Calculations on PtCd2Ag2 in Cm with RPA@r2SCAN yield a mixing energy relative to PtAg₄ and PtCd₄ in the I4/m structure of -60.11 meV atom⁻¹.